formula; symmetry; case; method; remark; result
CHf₃N₄Zr₂; I4/mmm; Ta dopant on a Zr site (Ta_Zr), 1-in-10 replacement; optPBE-vdW; doubtful: it includes the strain energy of another functional's geometry; substitution energy 1.6 eV
AsP3; -; Pb substituting for As in a sheet, 1 in 12; DFT (LDA); doubtful: it includes the strain energy of another functional's geometry; substitution energy 1.1 eV
Fe2PVO7; -; (010) film, about 8 Å thick ({11-20} on the underlying hexagonal axes); HISS; doubtful: this k-mesh is coarse for a metal; valence band maximum below the vacuum level 6.8 eV
Ga₃Rh₂Ru; P4/mmm; neutral Ga vacancy (V_Ga) (14-fold site), 24 atoms per supercell, pure elements as reference; TM; doubtful: it includes the strain energy of another functional's geometry; E_f 3.2 eV
AlNb₃Ru₄; P4/mmm; -; r2SCAN+SOC; -; calculated bandgap energy 0.0 eV
wurtz-stannite Ag₂CdGeS₄; -; Re dopant on a Ge site (Re_Ge), 1-in-4 replacement; r2SCAN-L; -; "cell spin magnetic moment 1 μ_B; largest on-site spin moment 0.597 μ_B"
C₂HfS₂Sc₃; P3m1; P dopant on a S site (P_S) (next to 3 Hf and 3 Sc), 1-in-8 replacement; DFT-PBEsol; -; substitution energy 1.5 eV
ScZr2Ni2; P4/mbm; (100) surface, 7.3 Å film; MS0; -; workfunction 3.8 eV
NaCa3Bi2H; Immm; (100) surface, 4.6 Å film; DFT-PBEsol; -; electron affinity (EA) 2.2 eV
ZrPt7Ge2; I4/mmm; (100) surface, 8.0 Å film; r2SCAN+D3(BJ); -; surface formation energy 2.3 J/m²
CuIn₃La₃Pd₂; P6̄2m; (101̄0) surface, 13.2 Å slab; SG4; doubtful: it includes the strain energy of another functional's geometry; surface formation energy 1.2 J/m²
Mg₂Mo₃O₈; P6₃mc; -; DFT-PBEsol; doubtful: a label or description may not fit the structure that was computed; formation energy from the elements -2.3 eV atom⁻¹